Simulation summary

With SOGGA11-X, we obtain for rock-salt magnesium selenide (space group Fm-3m) (remark: doubtful: it includes the strain energy of another functional's geometry) an E − E(NiAs-type) of -4.67 meV/atom.